| crystal | space group | case | functional | result | expt. |
|---|---|---|---|---|---|
| AlBNAs | P-6m2 | - | PBE+D3(BJ) | lattice constant a 3.249 Å; lattice constant c 6.528 Å; density 3.525 g/cm³; mean distance to the nearest neighbour 1.876 Å; mean distance from As to its 3 nearest neighbours 1.876 Å | - |
| CuAl2-type Ta2Ni | - | (101) facet, 3.8 Å thick film | PET-OMat-S (machine-learned potential) | surface energy 2.7 J/m² | - |
| MnAu4 | I4/m | (110) facet, 13.6 Å thick film | DFT (PBEsol) | surface energy 1.4 J/m² | - |
| cubic CsO4Cl | - | - | DFT (PBE) | lattice constant a 8.104 Å | a = 7.97 Å (cubic, high-temperature phase, above 220 C) |